Calculated properties

At the PBEsol level, monoclinic SrCrO4(001) surface (10.3 Å film) (remark: doubtful) shows a mean nearest-neighbour distance of 1.787 Å, a height difference between the highest and lowest nuclei in the film of 9.980 Å and a closest atom–atom distance of 1.615 Å. According to PBEsol, ordered Zr0.5Ti0.5O2(100) surface in Pmn21, no. 31 (5.8 Å film) has a mean nearest-neighbour distance of 1.839 Å, a height difference between the highest and lowest nuclei in the film of 5.124 Å and a closest atom–atom distance of 1.802 Å. According to PBE, Hg2ZnTe3(010) surface in Imm2, no. 44 (13.8 Å film) has a mean nearest-neighbour distance of 2.733 Å, a height difference between the highest and lowest nuclei in the film of 11.67 Å and a closest atom–atom distance of 2.649 Å. According to PBEsol, ordered Sn0.5Si0.5O2(100) surface in P-421m, no. 113 (4.5 Å film) has a mean nearest-neighbour distance of 1.695 Å, a height difference between the highest and lowest nuclei in the film of 4.031 Å and a closest atom–atom distance of 1.634 Å.